Calculated properties

Sr3NiZn2Sb4 (#28) | r²SCAN | calculated electronic band gap 0.0 eV
Zr2TiN4 (#29), no spin | r²SCAN | calculated electronic band gap 0.5 eV
Ti4CoIr (#123) | r²SCAN | calculated electronic band gap 0.0 eV
Cd2TaN3 (#36) | r2SCANh | calculated electronic band gap 2.2 eV
Co2F7 (C2/c) | r2SCAN+U | calculated electronic band gap 0.0 eV
Sr2AuGaS4 (C2/m), no spin | r²SCAN | calculated electronic band gap 2.9 eV
Ba2MgO3 (C2/c) | HSE06 | calculated electronic band gap 5.1 eV
NiSn2Te3 (#164) | r2SCAN+rVV10 | calculated electronic band gap 0.0 eV